Simulation summary

dication [La(C2H4NO2)(H2O)8]²⁺ in water, tricapped trigonal prismatic, singlet, ligand bound by 1 carboxyl O; ligand, in any protonation state: glycinate; ωB97M-V/SMD//B3LYP-D4 with no outer waters; E_HOMO: -9.860 eV; LUMO energy (may be a diffuse state): 0.309 eV; ΔG_solv (implicit solvent): -909.1 kJ/mol; dipole moment in the center-of-mass frame: 10.57 D
amorphous In-Ga-Zn-O (In:Ga:Zn = 3:1:2), In atom (neighbours O at 2.06, 2.12, 2.16 and 2.18 Å; H at 1.87 Å; nearest metal Zn at 3.08 Å; 1.87 Å from the defect) at an O vacancy holding one H (charge +1; as H on metal; the missing O was bonded to 3 In; nearest metals In at 2.1 Å, In at 2.2 Å, In at 2.6 Å, Zn at 3.3 Å and Zn at 3.5 Å); HSE06 on r2SCAN geometries (remark: such values missed their lab check, which had only other elements; a learned potential made the glass); ¹¹⁵In quadrupolar coupling constant C_Q: 106 MHz; asymmetry parameter η of the electric field gradient tensor: 0.76